According to ωB97X-D3(BJ), the gas-phase oxidative addition of N2H4 to Co(CO)3 to form Co(NH2)2(CO)3 has a reaction entropy at 298 K and 1 bar of -145.2 J/(mol K) and a zero-point contribution to the reaction enthalpy of -3.4 kJ/mol.
At the ωB97X-D3(BJ) level, gas-phase protolytic ligand exchange between TiI4 and (CH3)3CNH2 forming Ti((CH3)3CNH)I3 and HI shows a reaction entropy at 298 K and 1 bar of -3.1 J/(mol K) and a zero-point contribution to the reaction enthalpy of -16.2 kJ/mol.
At the ωB97X-D3(BJ) level, the gas-phase abstraction Ir(acac)(CO)2 + NH2 → Ir(CH3C(O)CHC(CH2)O)(CO)2 + NH3 (acac: acetylacetonate) shows a reaction entropy at 298 K and 1 bar of 0.0 J/(mol K) and a zero-point contribution to the reaction enthalpy of 5.3 kJ/mol.
At the ωB97X-D3(BJ) level, MoO2Cl2 + Si2Cl6 → MoO2(SiCl3)Cl + SiCl4 (silylation, gas phase) (remark: a species has a lower, rearranged form) shows a reaction entropy at 298 K and 1 bar of 4.9 J/(mol K) and a zero-point contribution to the reaction enthalpy of -0.7 kJ/mol.
According to ωB97X-D3(BJ), ZrCl4 + SiF2 → Zr(SiClF2)Cl3 (insertion, gas phase) (remark: the bond is only partly broken in the product) has a reaction entropy at 298 K and 1 bar of -151.4 J/(mol K) and a zero-point contribution to the reaction enthalpy of 6.3 kJ/mol.
At the ωB97X-D3(BJ) level, the gas-phase reaction HfI4 + Si(O)(OSiH3)2 → Hf(OSiI(OSiH3)2)I3 (second reactant: a molecular model of a silanone, which is an Si=O; surface modeled: silica) shows a reaction entropy at 298 K and 1 bar of -169.8 J/(mol K) and a zero-point contribution to the reaction enthalpy of 4.9 kJ/mol.
At the ωB97X-D3(BJ) level, the gas-phase protolysis MoOCl4 + (CH3)2NNH2 → MoO(CH3N(CH3)NH)Cl3 + HCl shows a reaction entropy at 298 K and 1 bar of -39.2 J/(mol K) and a zero-point contribution to the reaction enthalpy of -7.3 kJ/mol.
According to ωB97X-D3(BJ), SiH2Cl2 + SiHCl3 → SiH2ClSiCl3 + HCl (silylation, gas phase) has a reaction entropy at 298 K and 1 bar of -8.4 J/(mol K) and a zero-point contribution to the reaction enthalpy of -7.7 kJ/mol.
According to ωB97X-D3(BJ), the gas-phase oxidative addition Mo(CH2CHCH2)Cp(CO) + SiH4 → MoH(CH2CHCH2)(SiH3)Cp(CO) (remark: the bond is only partly broken in the product) has a reaction entropy at 298 K and 1 bar of -165.4 J/(mol K) and a zero-point contribution to the reaction enthalpy of 14.7 kJ/mol.
At the ωB97X-D3(BJ) level, Al(CH3)2Cl + SiCl2 → Al(SiCl2CH3)(CH3)Cl (insertion, gas phase) shows a reaction entropy at 298 K and 1 bar of -154.9 J/(mol K) and a zero-point contribution to the reaction enthalpy of 9.0 kJ/mol.
According to ωB97X-D3(BJ), the gas-phase reaction Mo(N(CH3)2)4 + cyclo[CH2SiH2CH2SiH2] → Mo(CH2SiH2CH2SiH2N(CH3)2)(N(CH3)2)3 (second reactant: a molecular model of a carbosilane ring of two Si; surface modeled: a low-k organosilicate) has a reaction entropy at 298 K and 1 bar of -152.6 J/(mol K) and a zero-point contribution to the reaction enthalpy of 6.5 kJ/mol.
According to ωB97X-D3(BJ), the gas-phase reaction HN(CH3)2 + Si(O)(OSiH3)3 → CH3NHCH2 + Si(OH)(OSiH3)3 (second reactant: a molecular model of a non-bridging oxygen, which is an Si-O radical; surface modeled: silica) has a reaction entropy at 298 K and 1 bar of 2.3 J/(mol K) and a zero-point contribution to the reaction enthalpy of -5.4 kJ/mol.
According to ωB97X-D3(BJ), the gas-phase reaction Rh(CH2CHCH2)3 + H2O2 → Rh(CH2CHCH2)2(OOH) + CH3CHCH2 has a reaction entropy at 298 K and 1 bar of 21.9 J/(mol K) and a zero-point contribution to the reaction enthalpy of -2.1 kJ/mol.
According to ωB97X-D3(BJ), the gas-phase reaction SiCl(CH3)3 + N2H4 → Si(CH3)3(NHNH2) + HCl has a reaction entropy at 298 K and 1 bar of -2.8 J/(mol K) and a zero-point contribution to the reaction enthalpy of -13.1 kJ/mol.
At the ωB97X-D3(BJ) level, the gas-phase reaction NH3 + cyclo[CH2SiH2CH2SiH2] → CH3SiH2CH2SiH2NH2 (second reactant: a molecular model of a carbosilane ring of two Si; surface modeled: a low-k organosilicate) shows a reaction entropy at 298 K and 1 bar of -114.7 J/(mol K) and a zero-point contribution to the reaction enthalpy of 7.8 kJ/mol.
At the ωB97X-D3(BJ) level, gas-phase ligand exchange between NiCl2 and AlH3 to form NiHCl and AlH2Cl shows a reaction entropy at 298 K and 1 bar of 29.7 J/(mol K) and a zero-point contribution to the reaction enthalpy of -0.6 kJ/mol.